Computed values

HfNb<sub>2</sub>B<sub>4</sub> (space group Immm, #71), (010)-oriented surface, 8.3 Å thick by PBEsol → surface energy per unit area 4.21 J/m²
FeCr2S4 (space group C2/m), (010) surface, 7.8 Å film by SCAN+rVV10 (remark: doubtful: it includes the strain energy of another functional's geometry) → surface energy per unit area 0.79 J/m²
BaRuP (space group P4/nmm, #129), (100)-oriented surface, 8.1 Å thick by r²SCAN → surface energy per unit area 1.01 J/m²
ReGa<sub>3</sub> (space group P4<sub>2</sub>/mnm, #136), (100)-oriented surface, 16.2 Å thick by PBEsol → surface energy per unit area 1.85 J/m²
IrSbTe (space group P2<sub>1</sub>3, #198), (001)-oriented surface, 9.6 Å thick by N12-SX (remark: doubtful: it includes the strain energy of another functional's geometry) → surface energy per unit area 1.21 J/m²
CoPt<sub>2</sub>Ni (space group P4/mmm, #123), (110)-oriented surface, 7.5 Å thick by PBEsol → surface energy per unit area 2.49 J/m²
Rb2AgNbS4 (space group Fddd), (100) surface, 7.3 Å film by r2SCAN+SOC (remark: doubtful: it includes the strain energy of another functional's geometry) → surface energy per unit area 1.01 J/m²
AgAl (space group Fd-3m, #227), (001)-oriented surface, 8.0 Å thick by LDA → surface energy per unit area 1.29 J/m²
AgCu<sub>3</sub>Au<sub>4</sub>Sn<sub>4</sub> (space group C2/m, #12), (010)-oriented surface, 13.1 Å thick by HISS (remark: doubtful: it includes the strain energy of another functional's geometry) → surface energy per unit area 0.84 J/m²
LaPd<sub>2</sub>Au (space group Pmma, #51), (001)-oriented surface, 6.8 Å thick by HSE06 (remark: doubtful: it includes the strain energy of another functional's geometry) → surface energy per unit area 0.99 J/m²
BaAgBiSe<sub>3</sub> (space group P2<sub>1</sub>/m, #11), (010)-oriented surface, 8.5 Å thick by WC (remark: doubtful: it includes the strain energy of another functional's geometry) → surface energy per unit area 0.54 J/m²
half-Heusler YbPtSb, (110)-oriented surface, 9.2 Å thick by r²SCAN (remark: doubtful) → surface energy per unit area 1.00 J/m²
Sc2HfIn (space group P4/mmm), (110) surface, 6.9 Å film by PET-OMat-S (machine-learned potential) → surface energy per unit area 1.16 J/m²
SnSeTe (space group C2/m), (100) surface, 17.5 Å film by HSE06 (remark: doubtful: it includes the strain energy of another functional's geometry) → surface energy per unit area -0.05 J/m²
barium sulphate (BaSO<sub>4</sub>) (space group Pnma, #62), (001)-oriented surface, 10.7 Å thick by r²SCAN → surface energy per unit area 0.41 J/m²
Sr<sub>4</sub>SbTe<sub>2</sub>Cl (space group I4/mmm, #139), (100)-oriented surface, 13.0 Å thick by SevenNet-0 (machine-learned potential) → surface energy per unit area 0.23 J/m²